Computed values

Ni(CH3CH(CH3)NC(CH3)NC(CH3)CH3)(iPr-amd) adsorbed on Ni-terminated δ-Ni2Si(100) (axes b < a < c), iPr-amd: N,N'-diisopropylacetamidinate by RPBE//rev-vdW-DF2 (remark: the same calculation in rev-vdW-DF2 missed its lab check; some starts fell apart, so it may be short-lived) → formation energy referenced to solid Ni and gas-phase CH4, NH3 and H2 18.52 eV
thermal atomic layer deposition of Ru on Ru(0001) using RuCp2 and N2O, doses: 10 Pa for 2 s then 100 Pa for 10 s, with 5 s purges by a mean-field microkinetic model on r²SCAN+rVV10//rev-vdW-DF2 (worse than guessing on published processes) (remark: this model missed its lab check; the model has no sink for the precursor's carbon, so any that stays limits growth; no growth of Ru, with solid C favoured; that may be false, as this functional puts deposition too far uphill) → net number of Ru atoms deposited per unit area per cycle at 100 °C 0.00 atoms/nm², net number of Ru atoms deposited per unit area per cycle at 200 °C 0.00 atoms/nm²
Al–O bond cleavage in Al(OH)2(H2O)-OAl(OH)2(H2O) (Al2O3 cluster model) by HO2⁻ in aqueous solution with the anion's O–O bond left intact, 3 additional explicit H₂O, etchant at 1 mol L⁻¹, path starting with binding of the new group at the metal center by ωB97M-V/SMD//B3LYP-D4 (remark: this method missed its lab check; includes the metal's uptake of water; the metal may hold too few waters; forms with a further bridge, which can be much lower, were left out) → relative Gibbs energy of the pre-reactive complex (25 °C, separated reactants as zero) -59.7 kJ/mol, free-energy difference at 25 °C (first intermediate, with the bond intact and a non-water entering group attached to the metal, minus separated reactants) -21.6 kJ/mol, Gibbs free energy of the second intermediate (bond intact, new non-water ligand on the metal) relative to the separated reactants at 25 °C -43.1 kJ/mol, free energy at 25 °C of the third activated complex (3 hydrogen transfers) with the separated reactants taken as zero -17.8 kJ/mol, ΔG(separated reactants → Int3, 25 °C) with the bond unbroken and a new metal-bound group other than H₂O -57.8 kJ/mol, fourth transition-state free energy with respect to infinitely separated reactants (aluminum–oxygen bond cleavage, 25 °C) -10.6 kJ/mol
non-crystalline In–Ga–Zn oxide with [In]:[Ga]:[Zn] = 3:2:1, O atom (bonded to 1 In, 1 Ga and 1 Zn; 2.85 Å from the defect) at an O vacancy holding two H (charge +2; as one H on metal and a hydroxyl; the missing O was bonded to 2 In, 1 Ga and 1 Zn; nearest metals Ga at 1.9 Å, Zn at 2.4 Å, In at 2.7 Å, In at 3.0 Å and In at 3.7 Å) by DFT-r2SCAN (remark: not checked against measurements; a learned potential made the glass; without the cell's charged background, about 0.2 eV higher per unit of positive charge; with the core hole its sign may differ) → O 1s XPS binding energy shift (initial-state approximation) referenced to the mean of all O sites in the defect-free film -0.06 eV, O 1s binding energy shift without final-state effects, relative to the same atom in the absence of the defect 0.06 eV
the reaction Ta(cyclo[CCHCHCHCH])(Cp)* → Ta(Cp)* + cyclo[CCHCHCHCH]* on Si-terminated TaSi2(10-12) by harmonic transition-state theory on RPBE//rev-vdW-DF2 → log10(k1/s⁻¹), forward step, T = 200 °C 5.5, log10(k1/s⁻¹), forward step, T = 300 °C 6.9, log10(k1/s⁻¹), forward step, T = 400 °C 7.9, log₁₀(k_−1/s⁻¹), reverse step, per site with θ = 1 for each reacting adsorbate, T = 300 °C 0.8
cobalt silicide (CoSi2) [Fm-3m, No. 225], [100](001) slip, cut at d = 1.30 Å, in-plane biaxial strain ε∥ = +2% (tension positive) by RPBE on r²SCAN geometries (remark: not checked against measurements) → unstable stacking-fault energy, also relaxed sideways 1547 mJ/m²
an intermediate of the gas-phase ligand exchange AlF3 + Al(CH3)2Cl → AlClF2 + Al(CH3)2F, singlet, with both the old and the new bonds by ωB97M-V//ωB97X-D3(BJ) (remark: not checked against measurements) → enthalpy minus the summed enthalpies of the isolated reactants, all at 298 K -176.4 kJ/mol
zinc indium gallium oxide (ZnInGaO4) [R3m, No. 160], Ag atom occupying an In lattice site, chemical potentials referenced to the elemental phases by rev-vdW-DF2 with HSE06 band edges (remark: not checked against measurements) → formation energy (EF = Eg/2) 4.71 eV, lowest-formation-energy charge state at midgap 0.00 e
non-crystalline In–Ga–Zn oxide with [In]:[Ga]:[Zn] = 1:2:1, Ga atom (neighbours O at 1.82, 1.85, 1.86 and 1.86 Å; nearest metal Zn at 2.81 Å; 2.31 Å from the defect) at interstitial H (charge 0; as H on metal; nearest metals Zn at 1.7 Å, Ga at 2.3 Å, Ga at 2.6 Å, Ga at 2.9 Å and Ga at 3.0 Å) by HSE06 on r²SCAN geometries (remark: a learned potential made the glass; this method's Ga and In couplings were 30 to 70% too small in two measured radicals; the isotropic part lacks core polarization; this form is never the stable one in HSE06) → Ga-69 isotropic HFCC -60.5 MHz, ⁶⁹Ga hyperfine tensor principal component with the smallest absolute value -59.0 MHz, intermediate-magnitude ⁶⁹Ga A-tensor principal component -60.9 MHz, ⁶⁹Ga HFC tensor principal value of greatest magnitude -61.6 MHz
interface between hcp Ru(0001) and bcc Mo(110), from bottom to top, interface supercell of 15:14 surface cells, strain no more than 1.4%, close-packed rows 11° off those of the crystal before by DFT-PBEsol (remark: the same calculation in r2SCAN missed its lab check; an idealized interface) → work of adhesion between the lower Ru and the upper Mo 5.27 J/m^2
hafnium oxide (HfO2) [P2_1/c, No. 14], tensile loading ∥ [10-1], lateral and shear stresses relaxed, baddeleyite structure, a < b < c, monoclinic angle β = 100° by DFT-r2SCAN → transverse strain along [010] at 10.4% tensile strain -3.4 %, transverse strain along [010] at 11.2% tensile strain -3.7 %, transverse strain along [010] at 12.5% tensile strain -4.1 %
an isolated pair of neutral Mn and Sr atoms, lowest electronic state found, relative to the separate atoms by scalar-relativistic ωB97M-V (remark: not checked against measurements) → pair potential V(r) at r = 0.25 Å 9805.1 eV, pair potential V(r) at r = 0.3 Å 6501.9 eV, pair potential V(r) at r = 0.35 Å 4349.3 eV, pair potential V(r) at r = 0.4 Å 2989.6 eV, pair potential V(r) at r = 0.45 Å 2139.3 eV, pair potential V(r) at r = 0.5 Å 1573.4 eV
a 4-atom Ag cluster on α-cristobalite SiO2(101) with 4.9 F per nm², unreacted with the surface by HSE06+D3(BJ)//r²SCAN+rVV10 (remark: the same calculation in r2SCAN+rVV10 missed its lab check) → energy of the heaped or upright form less the flat-lying form 0.03 eV
β-Si3N4(0001) with 6.0 OH and 6.0 NH per nm², etch step (*N)SiF3 + HF(g) + NH3(g) → *NH + NH3(g) + SiF4(g) (HF breaking the last Si-N back bond, with NH3 as the proton's relay; once the site has reacted with 2 HF), 1.50 nm² cell by r²SCAN+rVV10 (remark: this method missed its lab check on barriers; the surface is metastable, as it has a lower form) → TS energy relative to isolated reactants -0.47 eV, reverse activation energy from an intermediate 1.59 eV, largest forward energy span between any two states of the reaction profile, including desorption 1.45 eV
uncharged 180° domain wall in an NbOI2-type monolayer of NbOCl2, at +2% strain along the metal-oxygen chain axis with the other axis held, started between two pairs of chains, two walls per 4 cells by DFT (LDA) (remark: not checked against measurements; the wall may be at a saddle, and functionals differ widely) → wall line energy γDW (negative values indicate a preference for stripes) 0.49 meV/Å, wall width (from the steepest gradient between rows) 3.7 Å, ratio of the peak polar displacement between domain walls to that of the monodomain layer 1
dipolar dissociation (DD) channel e⁻ + RuI3 → I⁻ + [RuI2]⁺ + e⁻ (gas phase) by PBE0-D3(BJ)//ωB97X-D3(BJ) (remark: not checked against measurements; a ground state's spin is unsure) → thermochemical onset at 0 K 7.45 eV
free pair of neutral scandium and iodine atoms, lowest electronic state found, head-on collision, vs. center-of-mass energy by scalar-relativistic CCSD(T) (remark: not checked against measurements; less sure, as one determinant describes the pair poorly) → distance of closest approach at 3000 eV 0.4227 angstrom
Si at the Σ9 (114)[1-10] symmetric tilt grain boundary in fcc Rh, one solute atom per 1.23 nm² by DFT-r2SCAN (remark: not checked against measurements; the host has moments that may be an artifact; the fracture surfaces are metastable) → E_seg^FS (substitutional site in bulk Rh → as-cleaved surface site, negative = bound) -0.92 eV
transition state of the gas-phase silylation TiCpCl3 + Si2H6 → Ti(SiH3)CpCl2 + SiH3Cl, singlet pathway by ωB97X-D3(BJ) → length of the Ti-Cl bond being cleaved 2.45 angstrom, Ti–Cl Mayer BO (bond being broken) 0.69, silicon–silicon separation in the breaking bond 2.62 angstrom, Mayer bond order (MBO) of the Si–Si bond being broken 0.48, Ti-Si distance (forming bond) 2.70 angstrom, Ti–Si Mayer bond order (forming bond) 0.56
Si-Si bond oxidation by H2O2 in water (silicon cluster model Si(OH)3-SiH3), microsolvated by 6 additional H2O, c(etchant) = 1 mol/L, oxidation in multiple steps by LC-ωPBE-D3(BJ)/SMD//B3LYP-D4 (remark: this method missed its lab check) → relative Gibbs energy of the pre-reactive complex (25 °C, separated reactants as zero) 15.1 kJ/mol, Gibbs free energy change for forming the intermediate adduct from the separated reactants at 25 °C 72.5 kJ/mol, relative free energy ΔG of transition state 2 (2 H transfers accompanying Si–O formation and rupture of Si–Si and O–O) at 25 °C with the separated reactants taken as zero 115.2 kJ/mol, Gibbs energy ΔG of the post-reactive complex relative to the reactants at infinite separation (25 °C) -525.1 kJ/mol
brookite TiO2 with 4 Sc for Ti and 2 O vacancies in 8 formula units, most stable arrangement identified, P1 cell fully relaxed at 0 GPa by r²SCAN+rVV10 (remark: not checked against measurements; the brookite cell is probably only metastable; the brookite cell is partly reconstructed; the brookite cell's phonons weren't tested) → shortest lattice parameter 5.112 angstrom, second-longest lattice constant 5.275 angstrom, length of the longest unit-cell vector 10.236 angstrom, V/Z 34.02 Å³, maximum displacement from an ideal lattice site 1.29 angstrom
BCl3 on AlN(0001) with 75% of top Al sites capped by NH2 and 25% by NH3, intact molecule, surface coverage 1.00 nm^-2 by rev-vdW-DF2//r²SCAN+rVV10 (remark: not checked against measurements; the slab has an unscreened polarization field) → Ead (negative values indicate attraction to the surface) -0.80 eV
polar Pca2₁ phase of ZrO2 with 6.25 cat.% Gd and 6.25 cat.% Ta, no applied stress, one quasirandom Zr28Gd2Ta2O64 supercell, single-domain homogeneous reversal, Pbcm-mediated, O crossing from one side of the cation planes to the other by r²SCAN+rVV10 (remark: this method missed its lab check; real films switch at far lower fields) → Ec (intrinsic, max. path slope, forward) 13.6 MV/cm, intrinsic Ec from the steepest slope of the path (backward) 13.7 MV/cm
anatase TiO2 [I4_1/amd, No. 141], P atom occupying a Ti lattice site by DD-RSH-CAM (remark: this method missed its lab check on levels) → zero-phonon line energy E_ZPL for capture of a hole by the defect with charge 0 4.26 eV, relaxation energy E_rel (hole capture, initial charge 0) 0.91 eV, average phonon energy for hole capture in charge state 0 89 meV, lower-bound estimate of the Huang–Rhys parameter S for hole trapping in charge state 0 10.3, classical energy barrier for hole capture by multiphonon emission at charge 0 3.07 eV, luminescence band maximum for radiative capture of a hole by the defect with charge 0 3.34 eV